DFT results

hafnium oxide HfO₂ in Pca2₁, orthorhombic, complex of yttrium replacing hafnium and titanium replacing hafnium, charge 0, spin 1/2, about C1 symmetry, nucleus: Hf with 7 O at 2.08 to 2.20 Å, 2.13 Å from the atom with the most spin by PBEsol on HSE06 geometries (remark: hardly checked against measurements for such a metal; a lower, rearranged state exists; the electron may be partly the host's own; the isotropic part lacks core polarization) -> isotropic ¹⁷⁷Hf hyperfine coupling a -14.0 MHz, axial ¹⁷⁷Hf hyperfine coupling b (A∥ = a + 2b) -0.34 MHz